Calculations on rhombohedral Co7La2 with r2SCAN meta-GGA yield a mean Bader charge (La) of 1.26 e and a mean Bader charge (Co) of -0.36 e.